Calculated properties

PBEsol on HSE06 geometries gives the Sn(Si)–Pt(Si) complex in Si (charge -1, spin 1/2, about C1 symmetry, nucleus: Pt with 3 Si at 2.31 Å and 1 Sn at 2.56 Å, part of the defect and with the most spin) (remark: transition-metal guests' couplings missed their lab check; not a gapped ground state in this method; sensitive to the k-mesh; much of the isotropic part may be the PAW potential's error; rough, as it's sensitive to the k-mesh; the orbital term is left out, and may be large) an isotropic ¹⁹⁵Pt hyperfine coupling a of -37.0 MHz.
HSE06 hybrid DFT predicts that Pt(C) in cubic diamond (C) (charge -1, spin 3/2, about Td symmetry, nucleus: Pt with 4 C at 1.88 Å, part of the defect and with the most spin) (remark: transition-metal guests' couplings missed their lab check; much of the isotropic part may be the PAW potential's error; the orbital term is left out, and may be large) has an isotropic ¹⁹⁵Pt hyperfine coupling a of -631 MHz.